First-principles data

O8 Sc1 Ta2 Y1 (P2, monoclinic) | LDA (remark: doubtful) | electron band mass 2.60 m_0
O6 S1 W1 (P4mm, tetragonal) | PBEsol | electron band mass 1.93 m_0
S3 Se5 W4 (P3m1, trigonal), (0001) biaxial strain, ε = +2% | LDA (remark: doubtful: the gap is so narrow that the bands may be inverted) | electron band mass 0.40 m_0
BaCa2Ti3O9 (Cmmm), on the lattice of BaSr2Ti3O9 | PBEsol | electron band mass 0.55 m_0
As5 O9 Rb3 (P31m, trigonal) | PBE | electron band mass 0.65 m_0
Cl6 Cs2 Li1 Lu1 (R3̄m, rhombohedral), under uniaxial strain of +2.4% in the [112̄0] direction, other dimensions fixed | PBE | electron band mass 1.27 m_0
Cu1 P2 Sb1 Se6 (P3̄1c, trigonal) | PBE+D3(BJ) | electron band mass 0.13 m_0
O8 Si1 Sn3 (Pmm2, orthorhombic) | PBE+D3(BJ) | electron band mass 0.21 m_0
Ge4 S1 Se2 Te1 (Pm, monoclinic) | rev-vdW-DF2 (remark: doubtful) | electron band mass 0.25 m_0
anatase-type SnO₂ (I4₁/amd, tetragonal), (001) biaxial strain, ε = -1.2% | PBE+D3 | electron band mass 0.21 m_0 [expt.: unstrained SnO2 (P42/mnm): electron mass 0.3 m_e (density-of-states)]
Te2 W1, 2D slab, biaxial in-plane strain ε = +0.75% | SCAN | electron band mass 0.26 m_0
CuAu-ordered AlInAs2 (P-4m2) | PBE | electron band mass 0.06 m_0
Pb6SeTe5 (P2/m), +4.5% shear strain between [100] and [001] | PBEsol (remark: doubtful: the gap is so narrow that the bands may be inverted) | electron band mass 0.12 m_0
Cl2 Mn1, 2D slab | PBE | electron band mass 1.46 m_0
Hf1 O6 Sn2 Zr1 (P4/mmm, tetragonal) | PBE (remark: doubtful) | electron band mass 0.26 m_0
Ge1 N8 Si5 (R3̄m, rhombohedral) | AM05 | electron band mass 0.33 m_0